Within transition-state theory on r²SCAN+rVV10, the reaction [C4H9S]* + Al(iBu)3 → iBu* + [C4H9S]Al(iBu)2 (Al(iBu)3 = triisobutylaluminium) at a full inhibitor layer of butanethiol (bound by BuSH → C4H9S* + ½ H2; 6.1 per nm²) on bare W(110) (1.48 nm² cell, gas at 10 Pa) (remark: not checked against measurements; an inhibitor lifts off the surface, over an unknown barrier; from a constrained structure, not a true saddle; with estimated vibrations) is found to have a log10 of the attempt frequency for reaction from the adsorbed state in s⁻¹ at 250 °C of 11.8 and a common logarithm of the forward reaction rate coefficient (per second, from the adsorbed state) at 250 °C of -43.8.
The reaction N-H* + Cu(hfac)2 → N-Cu(hfac)* + Hhfac (Cu(hfac)2 = bis(hexafluoroacetylacetonato)copper) on amorphous Si3N4 with 4.3 NH2 and 4.3 NH per 100 Å² of surface (2.33 nm² cell) was studied in r²SCAN+rVV10 (remark: this method missed its lab check on barriers; an unconfirmed saddle; its edge-sharing tetrahedra may be unusually reactive; one patch of a glass that a learned potential made; the saddle may be that of another motion; the slab has a lower form), where its ΔE_TS (vs. separated reactants) equals -0.31 eV.
Within rev-vdW-DF2//r²SCAN+rVV10, the reaction Si(NCO)4 → Si(NCO)3* + NCO* on clean (111) surface of copper (0.88 nm² cell) (remark: not checked against measurements) is found to have a ΔE_rxn (separated reactants → adsorbed products) of -0.45 eV.
Within r²SCAN+rVV10, the reaction [C6H6N]* + MoO2Cl2 → Cl* + [C6H6N]MoO2Cl at a full inhibitor layer of aniline (bound by aniline + OH* → C6H6N* + H2O; 3.6 per nm²), less one molecule per cell, on OH-terminated wz-CoO(0001), 5.7 bridge-bonded OH per nm², a model for cobalt's native oxide (1.40 nm² cell) (remark: not checked against measurements) is found to have a ΔE_rxn (separated reactants → adsorbed products) of -2.17 eV.
Within optB88-vdW//r²SCAN+rVV10, the reaction SiH3(NSi2H6) → SiH2(NSi2H6)* + H* at a full inhibitor layer of butanethiol (bound by BuSH → C4H9S* + ½ H2; 5.6 per nm²), less one molecule per cell, on bare (100) face of TiN (1.78 nm² cell) (remark: not checked against measurements; its electronic state is in doubt; the reference layer relaxed to a lower form) is found to have a surface reaction barrier starting from the adsorbed state of 1.72 eV.
Within transition-state theory on HSE06-D3(BJ)//r²SCAN+rVV10, bis(ethylbenzene)molybdenum adsorbed on Cl-covered m-HfO2(-111) (terminal: 2.3 nm⁻², bridging: 6.9 nm⁻²) (1.31 nm² cell, gas at 10 Pa) (remark: not checked against measurements; an electron probably moves on adsorption; includes the strain of a crowded layer; its electronic state is in doubt) is found to have a log10 of the equilibrium fractional coverage of the molecular (non-dissociated) precursor state at 250 °C, ignoring its reactions of -6.0.
Within r²SCAN+rVV10, bis(cyclopentadienyl)ruthenium adsorbed on amorphous SiO2 with 4.1 F per nm² (1.45 nm² cell) (remark: one patch of a glass that a learned potential made; the slab has a lower form) is found to have a supercell dipole moment change due to adsorption, positive when the positive end points to the vacuum of 0.10 e Å, a zero-point energy correction to the adsorption energy of 0.02 eV and a harmonic-limit adsorption entropy at 250 °C, 1 bar of -156 J/(mol K).
The reaction O-H* + MoCl5 → O-MoCl4* + HCl at a full inhibitor layer of (dimethylamino)trimethylsilane (bound by SiMe3(NMe2) + H* → SiC3H9* + C2H7N; 2.7 per nm²) on amorphous MoO3 with 4.1 OH/nm² (model of the native oxide on Mo) (1.46 nm² cell, gas at 10 Pa) was studied in transition-state theory on r²SCAN+rVV10 (remark: not checked against measurements; a surface atom is drawn up, over an unknown barrier; from a constrained structure, not a true saddle; may be too low, as electrons probably enter the slab's coarsely sampled conduction band; one patch of a glass that a learned potential made; the true top may be higher; with estimated vibrations), where its Arrhenius E_a of the reaction from the adsorbed state at 400 °C equals 0.24 eV, its log10 of the attempt frequency for reaction from the adsorbed state in s⁻¹ at 400 °C equals 13.2, its common logarithm of the forward reaction rate coefficient (per second, from the adsorbed state) at 400 °C equals 11.4 and its log10 of the fraction of impinging molecules that react at 400 °C equals -1.8.
MoO2Cl2 adsorbed on a full inhibitor layer of (dimethylamino)dimethyl(3,3,3-trifluoropropyl)silane (bound by SiMe2(C2H4CF3)(NMe2) → SiC7H15NF3* + ½ H2; 2.0 per nm²), less one molecule per cell, on clean (110) surface of molybdenum (1.54 nm² cell) was studied in transition-state theory on optB88-vdW//r²SCAN+rVV10 (remark: not checked against measurements; with estimated vibrations), where its Arrhenius E_a for molecular desorption at 400 °C equals 4.95 eV, its log10 of the molecular desorption rate constant in s⁻¹ at 250 °C equals -29.5, its log10 of the molecular desorption rate constant in s⁻¹ at 400 °C equals -18.9 and its log10 of the molecular desorption rate constant in s⁻¹ at 550 °C equals -12.2.
The reaction O-[C3H9Si]* + HfCl4 → O-HfCl3* + [C3H9Si]Cl at a full inhibitor layer of (dimethylamino)trimethylsilane (bound by SiMe3(NMe2) + H* → SiC3H9* + C2H7N; 3.3 per nm²) on OH/H-terminated Si0.5Ge0.5(100) (Si-OH and Ge-H on every dimer, alternating from side to side along the row) (1.22 nm² cell) was studied in r²SCAN+rVV10 (remark: not checked against measurements; a higher saddle may lie on the way; one random arrangement of the alloy), where its ΔE_TS (vs. separated reactants) equals 2.31 eV and its surface reaction barrier starting from the adsorbed state equals 2.67 eV.
The reaction Mo(CO)3(cht·H)* + H2 → Mo(CO)2(cht·H)(H2)* + CO on amorphous WO3 with 4.1 OH per nm² (a model of tungsten's native oxide), carrying the product of O-H* + Mo(cht)(CO)3 → O-Mo(CO)3(cht·H)* (1.46 nm² cell, gas at 10 Pa) was studied in transition-state theory on HSE06-D3(BJ)//r²SCAN+rVV10 (remark: not checked against measurements; one patch of a glass that a learned potential made; the precursor's own reaction is doubtful; with estimated vibrations), where its common logarithm of the forward reaction rate coefficient (per second, from the adsorbed state) at 250 °C equals -1.5.
Within optB88-vdW//r²SCAN+rVV10, the reaction Hf(NMe2)4 → C8H23HfN4* + H* (by C-H scission; Hf(NMe2)4 = tetrakis(dimethylamido)hafnium) at a full inhibitor layer of diethyl disulfide (bound by Et2S2 → 2 C2H5S*; 2.5 per nm²), less one molecule per cell, on bare Ru(0001) (1.57 nm² cell) (remark: not checked against measurements; no path to this product was searched) is found to have a ΔE_rxn (separated reactants → adsorbed products) of -1.34 eV.